At the r2SCAN+SOC level, tetragonal NiIn6 (P4/mmm, no. 123) shows an electronic DOS in a window of about ±0.4 eV centered on the Fermi energy of 0.480 states/eV per atom.
According to LDA, TiAl2 (I41/amd) has an electronic DOS in a window of about ±0.4 eV centered on the Fermi energy of 0.467 states/eV per atom.